Computed values

1. Cd2 Mg2 S1 Se3 (Imm2): PBEsol (remark: doubtful: the gap is so narrow that the bands may be inverted) average electron effective mass 0.27 mₑ
2. Ba1 Mg1 N12 (F222): HSE06 (remark: doubtful: the cell and its end members may not have kept one structure) excess enthalpy over a mechanical mixture of Fddd BaN$_6$ and Fddd MgN$_6$ 64.33 meV atom⁻¹
3. Au2 Mg1 Si2 Ti1 (P$\bar{6}$m2): r²SCAN mean atomic volume 16.7 Å³ per atom
4. Si1 Y2 (Cmcm): SevenNet-l3i5 (machine-learned potential) ΔE$_f$ -0.56 eV atom⁻¹
5. Hf2 N1 Zr1 (Cmmm), -1.2% uniaxial strain along [010]: r²SCAN lowest Γ-point phonon frequency excluding acoustic modes (imaginary reported as negative) 120.8 cm⁻¹
6. Al3 Pt1 Ru2 (P4/mmm): rSCAN (remark: doubtful: it includes the strain energy of another functional's geometry) ΔE$_f$ -0.87 eV atom⁻¹
7. As1 Ca2 Mg1 P1 (Cmc2$_1$), +1.6% biaxial strain in the (010) plane: PBEsol lowest Γ-point phonon frequency excluding acoustic modes (imaginary reported as negative) 92.34 cm⁻¹, mean clamped-ion dielectric constant 8.755, n$_{avg}$ (long-wavelength limit, mean over directions) 2.959
8. LiSi2Sb3 (Imm2): HISS mean atomic volume 27.3 Å³ per atom
9. Co1 Ir2 V3 (C2/m): r²SCAN N(E) within ~0.4 eV of E$_F$ 1.073 states/eV per atom, Γ-point frequency of the computational cell's topmost phonon branch 262.8 cm⁻¹
10. Ag1 Cs1 I2 (P4/nmm): r²SCAN+D4 (remark: without LO-TO splitting) ω$_{max}$(Γ) 132 cm⁻¹
11. Ba2BeN2 (I4/mmm), +1.5% uniaxial strain along [100], other dimensions held: HSE06 computed VBM–CBM gap 1.59 eV
12. As4 Bi3 O16 Sc1 (P2): r²SCAN mean nearest-neighbour (NN) distance of bismuth for a coordination number of 8 2.473 Å, mean nearest-neighbour (NN) distance of scandium for a coordination number of 8 2.309 Å